DFT-PBEsol predicts that Ba2GaSe (space group Cmcm) has a volume of 35.8 Å³ per atom.